Computed values

pristine (100) surface of TiN, reaction Mo(CO)6 → Mo(CO)5* + CO* at a full inhibitor layer of pyridine (bound by pyridine → C5H4N* + ½ H2; 4.5 per nm²), 1.78 nm² cell, gas at 10 Pa
functional: transition-state theory on optB88-vdW//r²SCAN+rVV10
remark: not checked against measurements; from a constrained structure, not a true saddle; its electronic state is in doubt; the final products' energy is unknown; the inhibitors move aside, over an unknown barrier; with estimated vibrations
log10 of the net rate per site in s⁻¹, ignoring competing reactions (150 °C): -47.6
log10 of the net rate per site in s⁻¹, ignoring competing reactions (250 °C): -38.9
log10 of the net rate per site in s⁻¹, ignoring competing reactions (350 °C): -33.0

non-crystalline HfO2 with 6.7 surface OH groups per square nanometer, reaction [C2H5O]* + Hf(NEtMe)4 → NEtMe* + [C2H5O]Hf(NEtMe)3 (Hf(NEtMe)4 = tetrakis(ethylmethylamido)hafnium) at a full inhibitor layer of ethanol (bound by EtOH + OH* → C2H5O* + H2O; 5.9 per nm²), 1.19 nm² cell, gas at 10 Pa
functional: transition-state theory on ωB97M-V//r²SCAN+rVV10
remark: not checked against measurements; crowded by its periodic images; from a constrained structure, not a true saddle; one patch of a glass that a learned potential made; with estimated vibrations
log10 of the net rate per site in s⁻¹, ignoring competing reactions (150 °C): -26.9
log10 of the net rate per site in s⁻¹, ignoring competing reactions (250 °C): -23.2
log10 of the net rate per site in s⁻¹, ignoring competing reactions (350 °C): -20.6

bare Ru(0001), bis(ethylcyclopentadienyl)ruthenium adsorbed on a full inhibitor layer of phenol (bound by phenol → C6H5O* + ½ H2; 2.5 per nm²), 1.57 nm² cell
functional: transition-state theory on optB88-vdW//r²SCAN+rVV10
remark: not checked against measurements; with estimated vibrations
Arrhenius activation energy of molecular desorption (250 °C): 1.00 eV
log10 of the rate constant of molecular desorption in s⁻¹ (150 °C): 6.3
log10 of the rate constant of molecular desorption in s⁻¹ (250 °C): 8.6
log10 of the rate constant of molecular desorption in s⁻¹ (350 °C): 10.2

methylated amorphous SiO2 (a model of SiOCH), with 2.8 Si-CH3 and 1.4 OH per nm², carrying the product of O-H* + Mo(C6H6)2 → O-Mo(C6H6)(C6H6·H)*, H2 adsorbed, 1.45 nm² cell
functional: transition-state theory on optB88-vdW//r²SCAN+rVV10
remark: not checked against measurements; one patch of a glass that a learned potential made; the slab may have a lower form
log10 of the rate constant of molecular desorption in s⁻¹ (150 °C): 12.6
log10 of the rate constant of molecular desorption in s⁻¹ (250 °C): 12.6
log10 of the rate constant of molecular desorption in s⁻¹ (350 °C): 12.6
log10 of the rate constant of molecular desorption in s⁻¹ (450 °C): 12.5

clean W(110), MoCl5 adsorbed on a full inhibitor layer of butylsilane (bound by SiH3(nBu) → SiC4H11* + ½ H2; 4.7 per nm²), 1.48 nm² cell, gas at 10 Pa
functional: transition-state theory on r²SCAN+rVV10
remark: not checked against measurements; the adsorbed precursor is ionized, so this holds only at about one per cell; with estimated vibrations
log10 of the equilibrium fractional coverage by the intact molecule, ignoring reactions (400 °C): -4.2

clean Cu(111), Si(NCO)4 adsorbed on a full inhibitor layer of aniline (bound by aniline → C6H6N* + ½ H2; 5.4 per nm²), less one molecule per cell,, 1.48 nm² cell, gas at 10 Pa
functional: transition-state theory on r²SCAN+rVV10
remark: not checked against measurements; with estimated vibrations
log10 of the equilibrium fractional coverage by the intact molecule, ignoring reactions (250 °C): -10.1